Computed values

Crystal, Functional, Remark, Stretched Al-H bond length in the TS geometry (bond breaking) [Å], "Imaginary frequency of the transition state (magnitude, rigid slab) [cm-1]", Transition-state net Bader charge of the adsorbate [e], Zero-point energy correction to the forward activation energy [eV]
the reaction AlH2I* → AlHI* + H* on Al-terminated θ-CuAl2(001), rev-vdW-DF2, -, 2.33, 117, -1.22, -0.03
AlH₂Cl(ads) → AlHCl(ads) + H(ads) on RhAl(110) with mixed Al/Rh termination, rev-vdW-DF2, an earlier saddle may be higher, 2.37, 292, 0.68, -0.03
"H abstraction from adsorbed AlH₃(N(CH₃)₃), giving AlH₂(N(CH₃)₃)* + H*, on Ir(111)", rev-vdW-DF2, it probably has a faster way to split, 2.64, 363, 1.52, -0.05
reaction AlH(N(CH3)2)2* → Al(N(CH3)2)2* + H* on Al-terminated RuAl(100), rev-vdW-DF2, -, 3.42, 232, -0.99, -0.10